baddeleyite-type hafnium dioxide, Ta interstitial, charge 0, spin 1/2, about C1 symmetry, nucleus: Hf with 7 O at 2.07 to 2.30 Å and 1 Ta at 2.60 Å, 2.6 Å from the atom with the most spin by PBEsol on HSE06 geometries (remark: hardly checked against measurements for such a metal; the orbital term is left out, and may be large; the isotropic part lacks core polarization) => isotropic ¹⁷⁷Hf hyperfine coupling a -5.30 MHz, axial ¹⁷⁷Hf hyperfine coupling b (A∥ = a + 2b) 3.31 MHz